- dissociative ionization of gaseous SiCl₂(AsH₃) into SiCl(AsH₃) + Cl⁺ + 2 e⁻ by electron impact: PBE0-D3(BJ)//ωB97X-D3(BJ) (remark: not checked against measurements) E_th (thermochemical, 0 K) 17.11 eV
- amorphous mixed oxide of indium, gallium and zinc in the atomic proportions 3:1:1, O atom (bonded to 3 In and 1 Ga; 2.98 Å from the defect) at an O vacancy (charge 0; the missing O was bonded to 3 In; nearest metals In at 1.7 Å, In at 1.8 Å, In at 2.2 Å, In at 3.2 Å and Ga at 3.6 Å): LAK on r2SCAN geometries (remark: such values missed their lab check; a learned potential made the glass) electric quadrupole coupling constant C_Q of the O-17 nucleus -2.54 MHz
- anatase cell of 8 TiO₂ units with dysprosium replacing 1 of the titanium atoms and 1 H in the interstices, lowest arrangement found, stress-free, space group P1, the ideal anatase cell's axes a ≤ b: DFT (PBEsol) (remark: the same calculation in r2SCAN+rVV10 missed its lab check; the cell is polar, so this may be a frozen ferroelectric's response) soft-mode frequency along the a axis 254 cm⁻¹, ω_soft (E ∥ b) 54 cm⁻¹, soft-mode frequency along the c axis 340 cm⁻¹, relative weight of the soft mode in the phonon part of the permittivity (E ∥ a) 0.20, soft-mode share of the b-axis lattice permittivity 0.28, soft-mode share of the c-axis lattice permittivity 0.41
- intergranular self-diffusion in fcc rhodium along the (114)[1-10] symmetric tilt boundary (Σ = 9): RPBE (remark: the same calculation in r2SCAN missed its lab check) Rh vacancy formation energy 1.24 eV, formation energy of the Rh self-interstitial atom (SIA) 2.83 eV
- Pca21-phase Hf₀.₅Zr₀.₅O₂ doped with 3.12% Gd and 3.12% Sc (cation-site basis) and containing 1.56% compensating O vacancies (O-site basis), stress-free, one quasi-random Hf15Zr15GdScO63 cell, single domain, axis 1 the long one and 3 along the polarization as counted from fluorite: HSE06 hybrid DFT (remark: not checked against measurements) C44 88 GPa, C55 77 GPa, C66 114 GPa
- clean Ru(0001), bis(cyclopentadienyl)dimethylhafnium adsorbed, 1.01 nm² cell: optB88-vdW//r2SCAN+rVV10 (remark: not checked against measurements) adsorption energy for molecular (undissociated) adsorption, negative if favourable -1.49 eV
- SiH₂Cl₂ + HCOOH → SiH₂ClOCHO + HCl protolysis transition state in the gas phase, singlet path: ωB97X-D3(BJ) incipient H–Cl bond distance 1.96 Å, Mayer bond order of the forming H-Cl bond 0.21
- titanium trialuminide (I4/mmm), interstitial fluorine diffusion: r2SCAN+rVV10 on rescaled r2SCAN geometries (remark: not checked against measurements) classical (001) in-plane migration barrier (no ZPE) 0.16 eV, diffusion barrier in the (001) plane with r2SCAN zero-point correction 0.14 eV
- a-SiO₂ functionalized with OH at 4.1 groups/nm², O atom (in a molecule with no bond to the surface; bonded to C and Si; accepting an H bond from O) of intact adsorbed SiMe3(OMe), coverage 0.69 per nm²: r2SCAN on r2SCAN+rVV10 geometries (remark: one small patch, and a learned potential made the glass; the surface is metastable, as it has a lower form) O Bader charge (ground state) -1.38 e, Bader atomic charge q(O) in the core-hole final state, hole charge counted -0.79 e, Bader electron gain ΔN of the adsorbate in response to core ionization (overestimates the transferred charge) 0.09
- amorphous InGaZnO4 (cooled at 270 K/ps), Zn atom (bonded to 4 O; 3.85 Å from the defect) at an O vacancy holding one H (charge +1; as H on metal; the missing O was bonded to 2 In and 1 Ga; nearest metals Ga at 1.5 Å, In at 2.2 Å, In at 2.7 Å, Ga at 3.5 Å and Ga at 3.6 Å): LAK on r2SCAN geometries (remark: such values missed their lab check; a learned potential made the glass; the sign means little, as η is near 1) C_Q (e²qQ/h) of ⁶⁷Zn 13.0 MHz
- SF6 adsorbed on bare Ta(110), coverage 0.81 per nm², intact: r2SCAN+rVV10 (remark: this method missed its lab check; at best metastable, as a reacted form is lower in r2SCAN+rVV10) E_ad (negative values indicate attraction to the surface) -0.23 eV
- gas-phase reaction Al(CH3CH(CH2)CH3)2(dmap) → Al(CH3CH(CH2)CH3)(dmap) + CH3CH(CH2)CH3, dmap: 1-dimethylamino-2-propoxide: CCSD(T)//PBE0-D3(BJ) (remark: not checked against measurements) reaction enthalpy at 298 K 346.5 kJ/mol
- clean GaN(10-10) surface under +3.0% in-plane strain, neutral Al atom on Ga's site, 1.40 nm² cell: ωB97M-V//r2SCAN+rVV10 (remark: r2SCAN+rVV10 missed its lab check) segregation energy from the sixth atomic layer to the top atomic layer, negative if favourable 0.31 eV, E(layer 2) − E(layer 6) -0.10 eV, segregation energy from the sixth atomic layer to the third atomic layer, negative if favourable 0.05 eV, energy of the atom in the fourth layer relative to the sixth layer 0.00 eV
- wurtzite AlN alloyed with Sc at 37.5% of the cation sites, stress-free, one quasi-random Al30Sc18N48 cell: HSE06 hybrid DFT unit-cell parameter a 3.282 Å, unit-cell edge c 5.003 Å
- amorphous mixed oxide of indium, gallium and zinc in the atomic proportions 1:1:4, O atom (bonded to 3 Zn at 1.87 to 1.94 Å), defect-free, quenched sample 2: r2SCAN meta-GGA (remark: such values missed their lab check; a learned potential made the glass) electric quadrupole coupling constant C_Q of the O-17 nucleus 4.28 MHz, asymmetry η_Q of the quadrupole coupling tensor 0.16
- zinc-blende BP (F-43m), C on B's site, charge +1, no free-carrier scattering, 1e20 defects/cm³: PBEsol (partly with r2SCAN force constants) + T-matrix and Boltzmann transport (remark: the same calculation in r2SCAN missed its lab check on dopants that give free carriers) κ_ph at T = 200 K 879 W m-1 K-1, κ_ph at T = 400 K 314 W m-1 K-1, κ_ph at T = 600 K 190 W m-1 K-1
- MoOI₃ adsorbed on Si-precovered Mo(110) with 14.3 Si atoms per nm², 1.12 nm² cell: RPBE//rev-vdW-DF2 (remark: the same calculation in rev-vdW-DF2 missed its lab check on clean surfaces; an adsorbed state may be short-lived) E_ads − E_ads(clean surface), positive if weaker 3.26 eV
- MoOCl₂(a) → MoOCl(a) + Cl(a) on the Si-terminated (110) face of Mo₅Si₃: harmonic transition-state theory on r2SCAN+rVV10//rev-vdW-DF2 (remark: the same calculation in rev-vdW-DF2 missed its lab check on barriers; the barrier may be too low, as DFT didn't follow the whole path; the saddle is mainly another motion than the bond's breaking) base-10 logarithm of the forward reaction rate constant in s⁻¹ at 200 °C 4.1, base-10 logarithm of the forward reaction rate constant in s⁻¹ at 300 °C 5.8, base-10 logarithm of the forward reaction rate constant in s⁻¹ at 400 °C 7.0, lg(k_rev/s⁻¹) at 300 °C, site-normalised, unit coverages 4.5
- the aqueous equilibrium [La(H2O)9]³⁺ + C2H4O7P2⁴⁻ ⇌ [La(C2H4O7P2)(H2O)5]⁻ + 4 H2O, ligand, in any protonation state: 1-hydroxyethane-1,1-diphosphonate: ωB97M-V/SMD//B3LYP-D4 with 12 explicit outer waters (remark: this method missed its lab check; the method's mean absolute error on like measurements is 1.8 log units) log10 K_assoc at T = 25 °C 12.8, Δ_rG° at 25 °C -72.9 kJ/mol
- amorphous silicon nitride with 20 at.% incorporated H (SiN:H, simulated as Si₄₄N₆₂H₂₆), one N2 molecule, at one cell's bottleneck, in a ring of 7 Si and 7 N atoms, centred 1.82 Å from the nearest atom of the undisturbed glass, closest contact N to H 2.21 Å, at the transition state: r2SCAN+rVV10 (remark: the glass is a bond-switching model; for the intact gas, which may also react with the glass) highest harmonic frequency from the guest-only partial Hessian 2340 cm⁻¹, 2nd highest harmonic frequency of the guest (host atoms fixed) 460 cm⁻¹, 3rd highest harmonic frequency of the guest (host atoms fixed) 330 cm⁻¹, 4th largest harmonic wavenumber of the guest species with the host immobilized 280 cm⁻¹, 5th largest harmonic wavenumber of the guest species with the host immobilized 160 cm⁻¹
- β-silicon nitride, hafnium at the silicon position: r2SCAN with HSE06 band edges E_ZPL (hole capture, initial charge -1) 4.79 eV, d_FC (hole capture, initial charge state -1) 1.24 eV, average vibrational quantum for hole capture by a center of charge -1 86 meV, lower limit of the Huang-Rhys parameter for hole capture at q = -1 14.3, ΔE_b (classical, nonradiative hole capture, q = -1) 2.54 eV, photoluminescence linewidth at room temperature for recombination of a valence-band hole with the defect in charge state -1 0.80 eV
- amorphous In-Zn mixed oxide with a molar In-to-Zn ratio of 1:1, O atom (neighbours Zn at 1.89 Å (which has 3 O), Zn at 1.98 Å (4 O), In at 2.11 Å (6 O); 3.25 Å from the defect) at an O vacancy (charge +1; the missing O was bonded to 1 In and 3 Zn; nearest metals In at 1.7 Å, Zn at 2.2 Å, Zn at 2.4 Å, Zn at 2.9 Å and Zn at 3.3 Å): LAK on r2SCAN geometries (remark: a learned potential made the glass; it may ionize in a larger cell; this form is never the stable one in HSE06) atomic s spin population ρ_s in the PAW sphere 0.005 electrons, α minus β p-electron population in the atom's PAW sphere 0.054 electrons
- phenol adsorbed on Si(100)-(2×1), with one Cl on each dimer atom, coverage 0.85 per nm², intact: r2SCAN+rVV10 (remark: not checked against measurements) E_ad (negative values indicate attraction to the surface) -0.35 eV
- N(CH₃)₂ adsorbed on Al/Sc-terminated Al₃Sc(111), 1.16 nm² cell: rev-vdW-DF2 (remark: not checked against measurements; the surface itself rearranges) average formation energy per adsorbate at a coverage of 6.0 nm⁻², relative to gas-phase CH₄, NH₃ and H₂ 1.59 eV